Simulation summary

With r²SCAN, we obtain for In$_{Ge}$ in Ge1 Ni7 P2 Sb2 (I4/mmm) (1-in-4 replacement) a cell length a of 3.581 Å, a c-axis length of 27.33 Å, a doped-site bond distance d$_{avg}$, averaged over the 12 nearest neighbours of 2.605 Å and a lattice volume change on a per-atom basis of 1.020 %. With r²SCAN, we obtain for NiAg2Cu4 (I4mm) a cell length a of 2.791 Å and a c-axis length of 23.27 Å. Calculations on Pb substituting for In in Ag3In (P63/mmc) (1 in 6) with r²SCAN yield a cell length a of 5.977 Å, a c-axis length of 4.816 Å, a doped-site bond distance d$_{avg}$, averaged over the 12 nearest neighbours of 3.031 Å and a lattice volume change on a per-atom basis of 1.592 %. Calculations on Hg$_{Cu}$ (site 2 of 3) in Al1 Cu2 Ga1 O4 (Imm2) (1-in-8 replacement) with r²SCAN yield a cell length a of 2.910 Å, a cell length b of 23.22 Å, a c-axis length of 5.053 Å, a doped-site bond distance d$_{avg}$, averaged over the 2 nearest neighbours of 2.166 Å and a lattice volume change on a per-atom basis of 2.611 %.